- Cs2NiFe(CN)6 (space group Fm-3m): r²SCAN+rVV10 (remark: the magnetic order is undecided) magnetic moment 0.12 Bohr magnetons per atom
- chalcopyrite silver gallium selenide: derived from a search for surface states (r²SCAN) (remark: may differ on a face or cut of like energy) surface band gap as a percentage of the bulk gap at the semi-local level 100 %
- CuAlO(AsO4) (space group P21/c): r²SCAN shear modulus 37 GPa, E 95 GPa
- tetragonal calcium copper phosphide CaCu4P2(211) surface (space group P42/mnm, No. 136), slab: large: RPBE energy of hydrogen adsorption with the revised Perdew–Burke–Ernzerhof (RPBE) functional -0.403 eV
- monoclinic copper scandium tungsten oxide CuScW2O8 (space group C2/c, No. 15): r²SCAN enthalpy of formation -2.43 eV per atom
- orthorhombic silver chromium nitride AgCr7N16 (space group Amm2, No. 38): r²SCAN enthalpy of formation -0.04 eV per atom
- monoclinic CuSbTe (space group C2/m, No. 12), v_Te× defect, Te-rich: r²SCAN+rVV10 formation energy E_f 1.23 eV
- monoclinic calcium gallium oxide CaGa4O7 (space group C2/c, No. 15): r²SCAN self-trapped hole (STH) level above Ev 2.22 eV, hole self-trapping energy 0.83 eV
- trigonal barium calcium tin oxide Ba9Ca17SnO27 (space group P3m1, No. 156): r²SCAN0 atomic volume 16.0 Å³/atom
- YBiFe6(BO3)8 (space group P2), neutral O vacancy, O-rich: r²SCAN+U formation energy E_f 3.65 eV
- hexagonal intermetallic BaPd3Tl2 (space group P6mm, No. 183): r²SCAN magnetic moment 0.00 Bohr magnetons per atom
- triclinic silver tungstate (space group P-1, No. 2): derived from HSE06, and from the study of self-trapping (r²SCAN, with the carrier's self-interaction removed), with any spin-orbit correction computed bandgap with any SOC correction, minus the depth of the hole polaron level 2.36 eV
- hexagonal gallium vanadium nitride GaV3N2 (space group P63/mmc, No. 194), Va_N× defect, N-rich: r²SCAN formation energy E_f 2.16 eV
- Zn2TeS (space group I-42d), (102) surface: r²SCAN r2SCAN molecular adsorption energy of H2 -0.05 eV
- maricite-type AgMgVO4: r²SCAN atomic volume 12.0 Å³/atom
- orthorhombic zirconium copper germanide ZrCuGe (space group Pnma, No. 62): r²SCAN enthalpy of formation -0.64 eV per atom
- monoclinic AuSi29N40 (space group Pm, No. 6): r²SCAN atomic volume 10.6 Å³/atom
- tetragonal AgIn2AsTe2 (space group I-4m2, No. 119), start: HSE06: GW (G₀W₀@HSE06) computed band gap Eg 0.67 eV
- CuGa2AsS2 (space group I-4m2): HSE hole Fermi surface complexity factor (HSE06) 1.3, HSE06 hole effective mass along the lightest direction 0.60 m0, mh* in the heaviest direction (HSE06) 0.77 m0, minimum vertical separation between the two highest valence bands near the VBM (HSE06) 0.03 eV, assured hole Fermi surface complexity factor (HSE06) 1.3, assured DOS mass md* for holes from HSE06 0.76 m0
- rhombohedral Hf2CN (space group R-3m, No. 166): r²SCAN+rVV10 elongation of the Wulff shape 1, particle flatness (Wulff model) 1.006, percentage of total facet area from the dominant form in the equilibrium morphology 98 %, ⟨γ⟩_Wulff 2.05 J/m^2, 5 nm particle formation energy -1.395 eV per atom, Wulff crystal sphericity 0.81
- monoclinic lutetium ruthenium oxide LuRuO4 (space group P21/c, No. 14): r²SCAN bulk elastic modulus 193 GPa
- monoclinic Ag2In2TeSe3 (space group C2, No. 5): r²SCAN+rVV10 enthalpy of formation -0.45 eV per atom
- rhombohedral scandium oxide Sc2O (space group R-3m, No. 166): r²SCAN atomic volume 15.6 Å³/atom
- Ag4Zn7BeIn4Te16 (space group I-4): HSEsol enthalpy of formation -0.46 eV per atom